First-principles data

vdW-DF-C09 predicts that Na4Li4HfSnO8 [#2] (remark: doubtful: it includes the strain energy of another functional's geometry) has an excess enthalpy over a mechanical mixture of C2/m Na2Li2HfO4 and C2/m Na2Li2SnO4 of 10.14 meV/atom.